Simulation summary

Q: What does HSE03 give for Sc2Pd2Pb (space group P4/mbm, tetragonal) (+3% biaxial strain in the (110) plane)?
A: The density of electronic states g(E) within roughly 0.2 eV on either side of the Fermi level is 0.490 states/eV per atom and the mean in-plane stress σ∥ (positive = tensile) is 3.534 GPa.

Q: What does MS1 give for C18H4F4N4S4 (space group P-1)?
A: The theoretical direct gap Eg,dir is 1.840 eV.